Simulation summary

sodium thallium zinc fluoride (NaTlZn₂F₆) (Pmm2) (at 7.5 GPa) was studied in SCAN (remark: doubtful), where its directionally averaged hole effective mass (harmonic mean) equals 1.232 m_e. LaOs4Sb12 (Im-3) (at 8 GPa) was studied in GGA-PBE (remark: doubtful), where its average DOS within approximately ±0.4 eV of the Fermi level equals 0.311 states/eV per atom. Within LDA (VWN), Cd₂SSe (R3̄m) (remark: doubtful) is found to have an average DOS within approximately ±0.2 eV of the Fermi level of 0.155 states/eV per atom. Within GGA-PBE, Ge₃Si (P3m1) (-4.5% biaxial strain in the (0001) plane) is found to have a strain energy of 55.85 meV atom⁻¹ and a ⟨σ_∥⟩ (tension positive) of -9.324 GPa.